Calculated properties

| Formula | Space group | Case | Functional | Remark | Result |
|---|---|---|---|---|---|
| Ge$_{2}$Si | Imm2, #44 | -1.5% uniaxial strain along [001] | optB88-vdW | - | average volume per atom 22.7 Å³ per atom |
| RuIrO$_{4}$ | Cmmm, #65 | - | TPSS | doubtful: it includes the strain energy of another functional's geometry | ΔE$_{f}$ -0.89 eV/atom |
| CuIn$_{4}$AlSe$_{8}$ | P$\bar{4}$2m, #111 | - | r²SCAN+D3(BJ)-ATM | - | average volume per atom 27.0 Å³ per atom |
| YSeO$_{3}$F | P2$_{1}$/m, #11 | +1.5% uniaxial strain along [100], other dimensions held | DFT-PBEsol | - | E(ε) − E(0) 1.805 meV per atom; σ (uniaxial, tension positive) 2.276 GPa |
| RbAuS | Cmcm, #63 | - | MACE-MPA-0 (machine-learned potential) | doubtful: it relaxed to a cell whose proportions differ from the given one's by over 8% | ΔE$_{f}$ -0.77 eV/atom |
| ordered InP$_{0.5}$As$_{0.25}$Sb$_{0.25}$ | P3m1, #156 | - | DFT-PBEsol | - | lowest optical phonon frequency at Γ (imaginary shown as negative) 29.27 1/cm |
| MoNi$_{2}$Al$_{3}$ | P4/mmm, #123 | - | PET-OMat-S (machine-learned potential) | - | average volume per atom 13.1 Å³ per atom |
| ZrZnGa$_{2}$ | P4/mmm, #123 | at 1.5 GPa | DFT (r2SCAN) | - | density of states N(E) averaged over approximately E$_{F}$ ± 0.2 eV 0.217 states/eV per atom; mean carrier speed at the Fermi energy 9.899 10⁵ m/s |